{"formula": "orthorhombic Tb(SeO3)Cl (0 1 0) surface", "sg": "Pnma", "case": "against: GaN", "xc": "band alignment (HSE06, as a correction to r²SCAN+rVV10)", "remark": "4f levels left out", "HSE06 CBO vs. GaN [eV]": 0.82, "hole barrier height Φh from GaN (HSE06) [eV]": 1.91, "barrier height min(Φe, Φh) from GaN at the HSE06 level [eV]": 0.82}
{"formula": "huntite-type LaSc3(BO3)4 (10-11) surface", "xc": "band alignment (HSE06, as a correction to r²SCAN)", "HSE06 CBO vs. GaN [eV]": 1.88, "hole barrier height Φh from GaN (HSE06) [eV]": 1.31, "HSE06 limiting barrier height from GaN at the most stable surface [eV]": 1.31}
{"formula": "aragonite-type LaBO3 (1 0 1) surface", "xc": "band alignment (HSE06, as a correction to r²SCAN)", "HSE06 CBO vs. GaN [eV]": 3.23, "hole barrier height Φh from GaN (HSE06) [eV]": 0.24, "HSE06 limiting barrier height from GaN at the most stable surface [eV]": 0.24}
{"formula": "two-layer pseudowollastonite (CaSiO3)", "sg": "C2/c", "case": "(1 0 0) surface, against: GaN", "xc": "band alignment (HSE06, as a correction to r²SCAN)", "HSE06 CBO vs. GaN [eV]": 2.65, "hole barrier height Φh from GaN (HSE06) [eV]": 0.69, "barrier height min(Φe, Φh) from GaN at the HSE06 level [eV]": 0.69}